Relaxed structures from a DFT study of an O vacancy near the interface of amorphous HfO2 on monolayer MoS2

They can include metastable forms and reference structures, such as a clean host or a free molecule. Learned potentials proposed many of the starting structures, and made any amorphous part.

A periodic cell (H8Hf46Mo16O95S32, charge +1, net moment 1 μB), relaxed in r2SCAN+rVV10:
197
Lattice="12.6898 0 0 0 10.9897 0 0 0 19.6023" pbc="T T T"
S 1.365 1.424 1.539
S 4.512 1.431 1.542
S 7.68 1.426 1.503
S 10.888 1.433 1.532
S 6.096 4.166 1.52
S 9.299 4.151 1.515
S 12.478 4.155 1.522
S 1.369 6.915 1.515
S 4.502 6.937 1.55
S 7.684 6.917 1.491
S 10.883 6.899 1.475
S 2.957 9.683 1.527
S 6.098 9.687 1.549
S 9.293 9.693 1.497
S 12.489 9.677 1.483
S 2.937 4.165 1.561
Mo 9.282 6.003 3.039
Mo 10.894 8.742 3.017
Mo 2.937 0.511 3.105
Mo 6.109 0.519 3.093
Mo 9.277 0.518 3.059
Mo 12.464 0.495 3.078
Mo 1.354 3.248 3.111
Mo 4.529 3.257 3.104
Mo 7.697 3.258 3.061
Mo 10.882 3.263 3.088
Mo 2.941 6.003 3.1
Mo 6.112 6.007 3.068
Mo 12.466 6 3.06
Mo 1.365 8.748 3.062
Mo 7.698 8.748 3.05
Mo 4.527 8.759 3.101
S 1.33 1.403 4.649
S 7.7 1.437 4.633
S 10.851 1.412 4.632
S 6.131 4.184 4.633
S 9.28 4.189 4.621
S 12.456 4.193 4.645
S 1.35 6.922 4.637
S 4.541 6.919 4.647
S 7.709 6.925 4.607
S 10.859 6.921 4.58
S 9.304 9.638 4.56
S 12.463 9.634 4.594
S 6.133 9.665 4.648
S 4.527 1.425 4.665
S 2.951 4.175 4.672
S 2.932 9.658 4.652
H 9.014 10.108 6.672
H 11.272 7.432 6.955
O 2.481 2.036 7.214
H 9.01 3.406 7.15
O 12.057 2.573 7.325
O 11.892 10.659 7.265
O 9.141 10.783 7.349
H 6.284 5.425 7.407
O 12.141 7.506 7.371
Hf 10.718 1.191 7.533
O 6.69 6.299 7.543
O 1.577 4.758 7.605
O 3.63 6.619 7.605
O 5.317 3.871 7.771
O 4.301 9.781 7.811
O 8.936 2.815 7.921
O 1.898 9.767 7.964
O 5.163 1.08 8.239
Hf 3.585 4.728 8.245
Hf 3.094 0.507 8.296
Hf 1.033 2.847 8.324
O 11.024 4.966 8.365
Hf 12.652 9.287 8.405
O 7.556 8.962 8.472
Hf 6.578 2.584 8.637
Hf 0.097 5.818 8.559
Hf 3.25 8.208 8.631
Hf 5.975 10.203 8.828
O 1.293 7.5 9.068
O 7.493 0.667 9.239
O 1.016 1.103 9.279
Hf 7.186 7.029 9.254
O 10.46 0.71 9.434
O 9.1 6.413 9.422
O 10.697 8.835 9.411
Hf 9.094 10.05 9.394
O 2.983 3.195 9.564
O 7.452 4.401 9.555
Hf 9.589 4.385 9.611
O 5.281 8.073 9.58
O 0.634 4.253 9.934
O 3.655 5.575 10.134
O 3.152 0.189 10.299
O 12.176 6.532 10.437
O 0.433 9.69 10.364
O 5.94 2.526 10.507
O 11.13 3.182 10.57
O 3.047 8.294 10.773
O 8.43 8.528 10.845
O 5.784 10.567 10.766
Hf 10.2 7.342 10.929
O 8.556 2.651 11.001
O 6.48 6.217 11.096
Hf 1.149 0.52 11.167
Hf 0.874 7.911 11.171
Hf 10.304 1.561 11.307
Hf 4.599 6.951 11.307
O 8.873 10.921 11.308
Hf 7.104 1.057 11.406
Hf 2.867 4.02 11.399
O 10.247 5.327 11.389
Hf 6.813 4.154 11.538
Hf 12.185 4.667 11.617
Hf 4.03 10.177 11.814
O 1.472 5.488 11.984
O 1.761 2.31 12.088
O 11.638 8.239 12.132
O 12.041 0.762 12.198
O 4.834 4.269 12.249
O 5.207 8.596 12.5
O 2.068 10.254 12.469
Hf 8.252 9.293 12.752
O 6.835 2.422 13.028
O 8.173 4.67 13.021
O 9.275 7.39 12.988
O 1.513 7.894 13.043
O 4.503 0.576 13.07
O 3.739 6.548 13.161
O 7.119 10.873 13.169
O 9.799 1.692 13.294
O 12.302 3.607 13.381
O 9.947 9.833 13.521
O 2.731 4.062 13.677
O 12.215 6.19 13.735
Hf 1.744 6.106 14.018
Hf 11.174 0.36 14.128
Hf 1.309 2.609 14.128
Hf 11.046 7.955 14.052
O 6.006 5.969 14.19
Hf 8.52 3.006 14.27
Hf 5.002 7.759 14.346
Hf 1.602 9.484 14.327
Hf 5.885 0.885 14.429
Hf 4.601 4.499 14.399
Hf 8.05 6.27 14.373
O 7.193 8.309 14.392
O 12.257 9.605 14.546
O 1.702 0.529 14.683
O 3.511 9.094 14.928
O 4.763 2.522 15.083
O 10.001 6.166 15.136
Hf 11.554 4.761 15.193
O 12.445 1.774 15.344
O 0.931 4.574 15.362
O 1.288 7.654 15.447
O 7.518 1.776 15.531
O 10.168 3.252 15.47
O 7.794 4.514 15.498
O 3.406 5.873 15.482
O 5.731 10.283 15.666
O 10.202 0.517 15.819
O 9.895 8.698 15.886
O 2.254 2.587 16.117
O 5.276 7.775 16.373
O 11.964 6.461 16.518
O 7.867 6.893 16.463
O 5.247 4.494 16.579
Hf 7.155 8.858 16.559
Hf 1.264 0.743 16.713
Hf 4.04 9.542 16.875
Hf 11.207 2.071 17.031
Hf 4.226 2.511 17.047
Hf 10.124 7.08 17.116
O 8.094 10.52 17.149
O 11.817 4.047 17.174
O 3.266 0.44 17.276
Hf 1.21 3.979 17.315
Hf 7.177 5.045 17.315
Hf 0.736 7.648 17.304
O 12.121 0.058 17.376
Hf 3.784 6.034 17.436
Hf 10.254 10.168 17.363
Hf 7.719 1.529 17.498
O 2.962 8.024 17.697
O 5.751 1.543 17.839
O 1.624 5.922 17.902
O 11.559 8.45 17.948
O 0.541 2.192 18.013
O 3.241 4.028 18.028
O 7.786 3.409 18.134
O 9.748 1.248 18.188
O 9.13 5.629 18.23
O 8.902 8.484 18.233
O 5.751 9.336 18.161
O 5.65 6.087 18.494
H 9.501 4.865 18.688
H 5.982 10.115 18.685
H 5.844 6.889 18.996
H 8.729 8.321 19.167

A periodic cell (H8Hf46Mo16O95S32, charge +2), relaxed in r2SCAN+rVV10:
197
Lattice="12.6898 0 0 0 10.9897 0 0 0 19.6023" pbc="T T T"
S 1.359 1.452 1.547
S 7.668 1.453 1.512
S 10.88 1.46 1.537
S 6.087 4.192 1.534
S 9.292 4.175 1.526
S 12.472 4.181 1.532
S 1.362 6.945 1.524
S 7.678 6.941 1.499
S 10.877 6.923 1.482
S 2.949 9.71 1.536
S 9.287 9.721 1.499
S 12.484 9.703 1.488
S 4.506 1.461 1.553
S 2.93 4.191 1.574
S 4.496 6.963 1.555
S 6.09 9.722 1.565
Mo 9.275 6.03 3.048
Mo 10.887 8.769 3.021
Mo 2.93 0.537 3.113
Mo 9.268 0.545 3.064
Mo 12.456 0.521 3.082
Mo 6.101 0.55 3.107
Mo 1.347 3.275 3.122
Mo 4.522 3.284 3.117
Mo 7.689 3.285 3.071
Mo 10.876 3.288 3.098
Mo 2.935 6.031 3.108
Mo 6.105 6.035 3.076
Mo 12.46 6.026 3.068
Mo 1.359 8.776 3.071
Mo 4.518 8.786 3.108
Mo 7.693 8.774 3.054
S 10.843 1.434 4.641
S 7.694 1.463 4.644
S 6.124 4.214 4.643
S 9.274 4.215 4.63
S 1.345 6.949 4.644
S 7.702 6.953 4.614
S 10.853 6.951 4.588
S 9.297 9.665 4.563
S 12.454 9.661 4.6
S 1.32 1.427 4.653
S 4.518 1.453 4.676
S 2.945 4.204 4.683
S 12.448 4.22 4.655
S 4.536 6.947 4.653
S 2.925 9.686 4.662
S 6.128 9.691 4.655
H 9.02 10.101 6.688
H 11.339 7.411 6.934
O 2.47 1.972 7.205
H 9.036 3.39 7.16
O 12.084 2.553 7.326
O 11.923 10.638 7.308
H 6.32 5.412 7.401
O 12.184 7.48 7.399
O 9.168 10.768 7.369
Hf 10.746 1.172 7.542
O 1.585 4.733 7.628
O 6.704 6.293 7.553
O 3.638 6.618 7.557
O 5.342 3.858 7.757
O 4.323 9.741 7.848
O 8.966 2.81 7.938
O 1.927 9.722 8.005
O 5.177 1.058 8.241
Hf 3.611 4.735 8.202
Hf 3.109 0.46 8.3
Hf 1.064 2.812 8.314
O 11.085 4.919 8.415
Hf 12.682 9.264 8.445
O 7.572 8.96 8.491
Hf 6.587 2.57 8.636
Hf 0.128 5.814 8.57
Hf 3.289 8.152 8.674
Hf 5.995 10.199 8.843
O 1.328 7.465 9.116
O 7.51 0.665 9.255
O 1.024 1.087 9.301
Hf 7.202 7.033 9.256
O 9.123 6.392 9.431
O 10.714 8.826 9.439
Hf 9.116 10.048 9.411
O 10.472 0.711 9.452
O 3.028 3.181 9.518
O 7.467 4.381 9.553
Hf 9.601 4.367 9.624
O 5.287 8.023 9.613
O 0.766 4.226 10.044
O 3.599 5.617 10.073
O 3.16 0.16 10.305
O 12.17 6.51 10.435
O 0.459 9.648 10.406
O 5.951 2.524 10.514
O 11.171 3.18 10.585
O 5.799 10.572 10.783
Hf 10.208 7.334 10.94
O 3.073 8.25 10.851
O 8.45 8.528 10.862
O 8.58 2.656 11.017
O 6.533 6.211 11.092
Hf 1.152 0.488 11.179
Hf 0.907 7.845 11.213
Hf 10.322 1.562 11.32
Hf 2.71 4.046 11.292
O 8.888 10.922 11.331
Hf 7.12 1.057 11.416
O 10.246 5.314 11.419
Hf 4.623 6.838 11.359
Hf 6.817 4.155 11.52
Hf 12.173 4.672 11.637
Hf 4.044 10.103 11.781
O 1.442 5.613 12.003
O 1.744 2.298 12.101
O 12.046 0.75 12.218
O 4.8 4.444 12.15
O 11.666 8.19 12.164
O 5.273 8.555 12.463
O 2.094 10.253 12.491
Hf 8.27 9.301 12.765
O 6.804 2.418 13.028
O 8.166 4.653 13.03
O 9.294 7.391 13.005
O 4.475 0.448 13.135
O 1.509 7.919 13.113
O 7.128 10.885 13.199
O 9.805 1.701 13.311
O 3.746 6.587 13.266
O 12.316 3.625 13.397
O 9.975 9.829 13.535
O 2.679 4.105 13.611
O 12.253 6.206 13.836
Hf 11.184 0.369 14.146
Hf 1.319 2.617 14.135
Hf 1.726 6.135 14.079
Hf 11.066 7.966 14.074
O 6.025 6.021 14.158
Hf 8.489 2.988 14.274
Hf 4.563 4.602 14.28
Hf 5.07 7.848 14.345
Hf 1.64 9.519 14.327
Hf 5.847 0.864 14.443
Hf 8.074 6.253 14.37
O 7.248 8.309 14.416
O 12.283 9.626 14.592
O 1.667 0.545 14.729
O 4.75 2.619 14.945
O 3.506 9.059 14.99
Hf 11.558 4.738 15.225
O 10.023 6.167 15.154
O 12.415 1.819 15.364
O 0.945 4.502 15.407
O 10.137 3.256 15.488
O 7.798 4.505 15.51
O 3.316 5.775 15.537
O 7.491 1.762 15.557
O 1.275 7.767 15.57
O 5.741 10.181 15.65
O 10.183 0.499 15.827
O 9.87 8.698 15.922
O 2.345 2.517 16.251
O 5.297 7.67 16.377
O 5.282 4.559 16.525
O 7.913 6.869 16.476
O 11.965 6.429 16.57
Hf 7.204 8.815 16.569
Hf 1.142 0.805 16.781
Hf 4.331 2.789 16.932
Hf 11.114 2.106 17.035
Hf 4.112 9.408 16.951
Hf 10.118 7.059 17.139
O 11.798 4.047 17.193
O 8.073 10.499 17.196
Hf 7.2 5.048 17.335
O 2.63 10.655 17.347
O 12.057 0.075 17.417
Hf 1.211 3.977 17.373
Hf 0.693 7.577 17.407
Hf 10.21 10.163 17.377
Hf 7.593 1.478 17.512
Hf 3.802 6.052 17.457
O 5.527 1.389 17.606
O 2.983 7.924 17.745
O 1.55 5.882 18.002
O 11.547 8.446 17.971
O 0.494 2.226 18.076
O 3.269 4.107 18.067
O 9.635 1.32 18.159
O 7.534 3.343 18.178
O 9.15 5.538 18.207
O 5.827 9.183 18.198
O 8.895 8.45 18.257
O 5.677 6.047 18.509
H 9.536 4.852 18.767
H 6.068 9.812 18.893
H 5.873 6.84 19.026
H 8.703 8.321 19.193

A periodic cell (H8Hf46Mo16O95S32), relaxed in r2SCAN+rVV10:
197
Lattice="12.6898 0 0 0 10.9897 0 0 0 19.6023" pbc="T T T"
S 7.381 1.247 1.268
S 10.621 6.739 1.44
S 1.073 1.244 1.508
S 10.602 1.235 1.529
S 4.244 1.262 1.466
S 2.647 3.992 1.475
S 5.857 4.002 1.465
S 9.03 3.993 1.482
S 12.188 3.98 1.483
S 1.082 6.758 1.469
S 4.236 6.769 1.46
S 7.462 6.786 1.467
S 2.675 9.514 1.476
S 5.845 9.509 1.507
S 12.222 9.512 1.486
S 9.054 9.564 1.522
Mo 2.666 0.341 3.049
Mo 5.902 0.403 3.012
Mo 8.841 0.477 3.03
Mo 7.429 2.972 3
Mo 4.255 3.098 3.013
Mo 2.676 5.83 3.016
Mo 12.189 5.828 3.024
Mo 5.858 5.869 3
Mo 9.021 5.863 3.02
Mo 10.672 8.546 3.026
Mo 1.105 8.579 3.037
Mo 4.245 8.589 3.034
Mo 7.44 8.597 3.028
Mo 12.228 0.304 3.076
Mo 1.083 3.08 3.057
Mo 10.608 3.09 3.059
S 5.872 4.011 4.538
S 9.037 9.546 4.527
S 10.567 1.24 4.626
S 1.093 1.25 4.622
S 4.277 1.273 4.574
S 2.697 4.012 4.591
S 8.979 4.006 4.579
S 12.188 4.018 4.601
S 1.104 6.734 4.58
S 4.273 6.746 4.566
S 10.607 6.738 4.597
S 7.436 6.773 4.568
S 2.685 9.495 4.607
S 5.855 9.527 4.581
S 12.221 9.462 4.596
S 7.36 1.293 4.72
H 9.004 10.132 6.675
H 11.491 7.476 6.883
H 9.05 3.411 7.137
O 2.508 2.005 7.228
O 12.133 2.594 7.378
H 6.398 5.462 7.414
O 12.287 7.547 7.428
O 9.277 10.729 7.386
O 12.049 10.706 7.351
Hf 10.806 1.193 7.479
O 6.76 6.345 7.6
O 3.706 6.702 7.59
O 1.668 4.797 7.665
O 5.421 3.925 7.801
O 9.017 2.87 7.948
O 4.392 9.804 7.898
O 2.011 9.783 8.074
Hf 3.697 4.819 8.233
Hf 3.173 0.524 8.349
O 5.238 1.123 8.293
Hf 1.128 2.871 8.328
O 11.193 4.984 8.445
O 7.643 9.018 8.539
Hf 0.077 9.326 8.497
Hf 0.225 5.895 8.605
Hf 6.663 2.622 8.656
Hf 3.376 8.212 8.736
Hf 6.061 10.258 8.886
O 1.415 7.535 9.182
O 7.581 0.711 9.28
Hf 7.293 7.093 9.28
O 10.51 0.789 9.43
O 1.14 1.176 9.365
O 9.22 6.458 9.444
Hf 9.195 10.101 9.43
O 3.119 3.277 9.542
O 10.804 8.893 9.483
O 7.56 4.439 9.574
Hf 9.69 4.424 9.62
O 5.377 8.085 9.65
O 0.856 4.312 10.083
O 3.68 5.73 10.091
O 3.244 0.206 10.366
O 6.042 2.59 10.546
O 12.245 6.588 10.475
O 0.554 9.729 10.453
O 11.26 3.241 10.604
O 5.846 10.649 10.817
O 3.174 8.318 10.933
O 8.549 8.585 10.918
O 8.662 2.713 11.041
Hf 10.293 7.392 10.974
O 6.672 6.279 11.112
Hf 1.26 0.564 11.244
Hf 10.386 1.617 11.307
Hf 2.773 4.163 11.304
Hf 0.999 7.928 11.29
O 10.316 5.364 11.432
Hf 4.755 6.892 11.409
O 8.961 10.982 11.36
Hf 7.18 1.094 11.457
Hf 6.916 4.217 11.534
Hf 12.245 4.742 11.656
Hf 4.103 10.144 11.846
O 1.505 5.755 12.021
O 1.827 2.412 12.095
O 4.916 4.6 12.128
O 12.109 0.813 12.226
O 11.75 8.283 12.191
O 5.462 8.641 12.468
O 2.176 10.332 12.569
Hf 8.364 9.37 12.822
O 6.888 2.444 13.051
O 8.26 4.668 13.082
O 9.43 7.417 13.06
O 4.535 0.529 13.177
O 1.535 8.066 13.211
O 7.191 10.931 13.245
O 9.88 1.751 13.327
O 3.866 6.738 13.286
O 12.406 3.735 13.431
O 2.791 4.239 13.573
O 10.073 9.9 13.579
O 12.321 6.289 13.918
Hf 11.303 0.463 14.139
Hf 1.443 2.749 14.149
O 6.184 6.169 14.102
Hf 1.833 6.26 14.107
Hf 11.185 8.038 14.101
Hf 8.507 2.966 14.281
Hf 4.654 4.824 14.283
Hf 8.22 6.261 14.426
Hf 5.298 8.025 14.371
Hf 5.836 0.909 14.544
O 7.488 8.318 14.502
Hf 1.729 9.671 14.495
O 1.69 0.73 14.625
O 12.34 9.735 14.723
O 4.981 2.862 14.87
O 3.663 9.167 14.888
Hf 11.741 4.803 15.293
O 10.14 6.163 15.271
O 12.453 1.883 15.399
O 10.237 3.384 15.405
O 1.086 4.634 15.432
O 3.387 5.969 15.528
O 5.973 9.999 15.492
O 7.543 1.687 15.629
O 7.879 4.462 15.554
O 1.323 7.766 15.59
O 10.239 0.529 15.844
O 10.042 8.608 15.922
O 2.469 2.667 16.063
O 5.38 4.88 16.352
O 5.371 7.815 16.465
O 7.934 6.819 16.553
Hf 7.314 8.8 16.647
O 4.727 0.853 16.679
Hf 1.149 0.972 16.773
Hf 4.536 2.876 16.837
O 12.085 6.333 16.85
Hf 4.184 9.686 16.815
O 2.082 10.196 16.759
Hf 10.919 2.229 16.941
Hf 10.237 6.961 17.222
O 12.092 3.804 17.257
Hf 7.181 4.931 17.334
Hf 10.461 10.052 17.271
O 8.367 10.48 17.283
Hf 1.506 4.021 17.421
Hf 3.97 6.239 17.438
Hf 0.967 7.718 17.459
O 11.967 0.503 17.644
Hf 7.574 1.323 17.596
O 6.423 3.015 17.834
O 3.165 8.131 17.792
O 11.785 8.586 17.887
O 9.227 2.154 18.025
O 3.528 4.211 17.965
O 1.836 5.995 17.975
O 9.204 5.293 18.129
O 5.947 9.746 18.076
O 1.439 2.21 18.267
O 9.105 8.394 18.291
O 5.838 6.062 18.506
H 9.567 4.752 18.849
H 5.933 9.559 19.037
H 9.009 8.575 19.246
H 6.032 6.39 19.394

A periodic cell (H8Hf46Mo16O95S32, charge +2), relaxed in r2SCAN+rVV10:
197
Lattice="12.6898 0 0 0 10.9897 0 0 0 19.6023" pbc="T T T"
S 1.147 1.241 1.544
S 4.31 1.248 1.525
S 7.486 1.25 1.508
S 10.679 1.256 1.546
S 2.724 3.985 1.528
S 5.902 3.999 1.511
S 9.095 3.994 1.525
S 12.271 3.989 1.518
S 10.683 6.746 1.496
S 1.156 6.756 1.513
S 4.3 6.759 1.527
S 7.505 6.761 1.516
S 2.74 9.507 1.531
S 12.272 9.51 1.516
S 5.895 9.491 1.566
S 9.083 9.52 1.553
Mo 2.732 0.337 3.102
Mo 5.903 0.345 3.087
Mo 12.263 0.329 3.101
Mo 9.073 0.354 3.091
Mo 1.152 3.074 3.098
Mo 4.323 3.083 3.077
Mo 7.492 3.089 3.064
Mo 10.682 3.098 3.089
Mo 2.736 5.825 3.074
Mo 5.911 5.834 3.062
Mo 9.087 5.838 3.06
Mo 12.266 5.832 3.064
Mo 1.158 8.578 3.079
Mo 4.313 8.576 3.099
Mo 7.491 8.574 3.085
Mo 10.689 8.575 3.061
S 4.324 1.259 4.649
S 7.482 1.271 4.643
S 2.752 4.002 4.645
S 5.915 4.01 4.62
S 9.077 4.017 4.627
S 12.264 4.025 4.639
S 1.161 6.741 4.633
S 4.331 6.733 4.629
S 7.499 6.742 4.623
S 10.672 6.745 4.615
S 9.09 9.477 4.608
S 12.264 9.472 4.628
S 1.143 1.242 4.661
S 10.662 1.264 4.653
S 2.731 9.488 4.659
S 5.909 9.494 4.655
H 9.03 10.133 6.721
H 11.352 7.468 7.028
O 2.493 2.002 7.192
H 9.098 3.425 7.164
O 12.138 2.594 7.324
O 12.007 10.693 7.322
H 6.379 5.456 7.442
O 12.23 7.543 7.423
O 9.24 10.8 7.384
Hf 10.806 1.207 7.555
O 1.651 4.804 7.633
O 6.749 6.348 7.573
O 3.681 6.713 7.551
O 5.402 3.932 7.772
O 9.037 2.852 7.948
O 4.372 9.81 7.866
O 1.986 9.788 8.036
Hf 3.679 4.83 8.22
Hf 3.151 0.524 8.329
O 5.224 1.124 8.258
Hf 1.121 2.878 8.308
O 11.166 4.984 8.423
O 7.632 9.034 8.508
Hf 0.054 9.324 8.486
Hf 0.205 5.89 8.599
Hf 6.636 2.625 8.653
Hf 3.353 8.217 8.71
Hf 6.038 10.26 8.872
O 1.39 7.544 9.149
O 7.56 0.723 9.275
O 1.11 1.177 9.334
Hf 7.275 7.111 9.26
O 9.195 6.463 9.432
Hf 9.168 10.109 9.441
O 10.529 0.766 9.469
O 3.093 3.28 9.511
O 7.543 4.429 9.548
O 10.772 8.895 9.459
Hf 9.673 4.434 9.621
O 5.358 8.103 9.622
O 0.831 4.317 10.054
O 3.659 5.739 10.064
O 3.215 0.208 10.34
O 0.529 9.733 10.433
O 6.005 2.597 10.528
O 12.227 6.594 10.461
O 11.24 3.243 10.593
O 5.817 10.658 10.799
O 3.15 8.322 10.906
O 8.521 8.595 10.899
O 8.639 2.722 11.047
Hf 10.272 7.398 10.96
O 6.641 6.284 11.078
Hf 1.232 0.57 11.223
Hf 10.367 1.631 11.324
Hf 2.76 4.161 11.288
Hf 0.979 7.934 11.271
O 8.936 0.002 11.357
Hf 7.151 1.102 11.444
O 10.303 5.372 11.42
Hf 4.728 6.901 11.388
Hf 6.885 4.228 11.508
Hf 12.233 4.746 11.643
Hf 4.074 10.146 11.822
O 1.495 5.749 11.996
O 1.805 2.417 12.072
O 4.884 4.608 12.104
O 12.094 0.816 12.228
O 11.728 8.292 12.174
O 5.432 8.646 12.451
O 2.147 10.337 12.548
Hf 8.341 9.38 12.807
O 6.853 2.461 13.028
O 8.236 4.693 13.044
O 9.401 7.428 13.037
O 4.496 0.54 13.152
O 1.517 8.066 13.187
O 7.155 10.937 13.223
O 9.867 1.747 13.329
O 3.844 6.74 13.27
O 12.387 3.729 13.415
O 2.773 4.233 13.558
O 10.051 9.902 13.569
O 12.303 6.286 13.882
Hf 11.291 0.452 14.134
Hf 1.423 2.744 14.132
O 6.159 6.168 14.089
Hf 1.816 6.256 14.082
Hf 11.16 8.037 14.077
Hf 8.5 2.996 14.219
Hf 4.634 4.817 14.263
Hf 8.193 6.272 14.401
Hf 5.268 8.022 14.351
Hf 5.799 0.915 14.506
O 7.459 8.323 14.485
Hf 1.709 9.669 14.474
O 1.667 0.726 14.622
O 12.318 9.724 14.727
O 4.958 2.859 14.865
O 3.647 9.182 14.877
O 10.117 6.169 15.237
Hf 11.723 4.806 15.259
O 12.433 1.882 15.396
O 10.217 3.394 15.38
O 1.064 4.629 15.414
O 7.858 4.461 15.525
O 3.369 5.961 15.511
O 5.964 10.021 15.493
O 7.546 1.692 15.553
O 1.325 7.761 15.56
O 10.21 0.526 15.837
O 10.001 8.612 15.912
O 2.445 2.663 16.061
O 5.358 4.871 16.348
O 7.905 6.816 16.541
O 5.353 7.822 16.451
Hf 7.292 8.804 16.619
O 4.708 0.854 16.686
Hf 1.127 0.97 16.769
Hf 4.501 2.873 16.829
O 12.07 6.349 16.806
Hf 4.162 9.69 16.803
O 2.049 10.182 16.761
Hf 10.899 2.236 16.912
Hf 10.22 6.958 17.181
O 12.057 3.82 17.253
Hf 7.159 4.931 17.299
Hf 10.445 10.051 17.256
O 8.348 10.472 17.316
Hf 1.474 4.027 17.401
Hf 3.946 6.237 17.414
Hf 0.953 7.733 17.422
Hf 7.569 1.339 17.465
O 11.939 0.509 17.645
O 6.404 2.995 17.832
O 3.156 8.129 17.798
O 11.771 8.589 17.882
O 9.197 2.179 18
O 3.499 4.215 17.964
O 1.806 6.004 17.968
O 9.189 5.299 18.117
O 5.922 9.742 18.081
O 1.402 2.221 18.267
O 9.099 8.37 18.289
O 5.813 6.041 18.514
H 9.629 4.647 18.679
H 5.904 9.503 19.022
H 8.996 8.487 19.243
H 6.047 6.498 19.33
